DFT results

[GGA-PBEsol] Ca3Mg2Cu2As4 (P-3m1) (remark: doubtful: the gap is so narrow that the bands may be inverted): CBM effective mass = 0.39 m0
[PET-OMAD-S (machine-learned potential)] pyrite-type MgSe2: polycrystalline longitudinal elastic wave velocity v_l = 4.372 km s⁻¹, shear sound speed (polycrystalline) = 2.447 km s⁻¹, θ_D from elastic constants = 289.2 K
[r²SCAN+D3(BJ)] SbAlSe3 (#160): CBM effective mass = 0.30 m0
[DD-r²SCANH] RbAcTe2 (#194): calculated band-gap energy = 3.3 eV